Q: What does r2SCAN+rVV10 give for the reaction SiMe3Cl → SiMe3* + Cl* (dissociative adsorption) on bare Si(100) with asymmetric dimers in a p(2×2) arrangement (lateral cell area of 1.18 nm²) (remark: not checked against measurements)?
A: The adsorption energy before reaction (negative if bound) is -0.68 eV, the reaction energy (from the separated reactants to the product) is -2.25 eV and the reaction energy (from the separated reactants to the product, at the best site found) is -2.34 eV.

Task: estimate the r2SCAN+rVV10 result for the reaction O-H* + Cu(acac)2 → O-Cu(acac)* + Hacac (first ligand exchange) on α-cristobalite SiO2(101) with 4.9 single silanols per nm² (1.63 nm² cell) (remark: not checked against measurements).
Answer: adsorption energy before reaction (negative if bound) -1.43 eV, reaction energy (from the separated reactants to the separated products) 0.17 eV, reaction energy (from the separated reactants to the separated products, at the best site found) 0.11 eV, reaction energy (from the separated reactants to the adsorbed products, before desorption) -1.11 eV and desorption energy of the gaseous product 1.27 eV

Task: estimate the HSE06-D3(BJ)//r2SCAN+rVV10 with a ωB97M-V cluster correction result for the etch step (*Ge)2(*GeH)Si(OH) + H2O(g) → (*Ge)(*GeH)Si(OH)2 + *GeH (H2O breaking the Si-Ge back bond) on Si0.5Ge0.5(100)-(2×1), with one H on each dimer atom (at the Si that starts bonded to O at 1.66, Ge at 2.39, Ge at 2.39 and Ge at 2.46 Å, whose 2.39 Å bond breaks, 1.22 nm² cell) (remark: not checked against measurements; one random arrangement of the alloy).
Answer: adsorption energy before reaction (negative if bound) -0.48 eV and reaction energy (from the separated reactants to the product) -0.35 eV

Task: estimate the r2SCAN+rVV10 result for the reaction Ge-H* + MoO2Cl2 → Ge-MoO2Cl* + HCl (ligand exchange on a hydrogen-ended surface) on Ge(111) with one H atom bonded to every first-layer Ge atom (lateral cell area of 1.25 nm²) (remark: not checked against measurements).
Answer: adsorption energy before reaction (negative if bound) -0.32 eV, reaction energy (from the separated reactants to the separated products) 0.46 eV, reaction energy (from the separated reactants to the adsorbed products, before desorption) 0.39 eV and desorption energy of the gaseous product 0.07 eV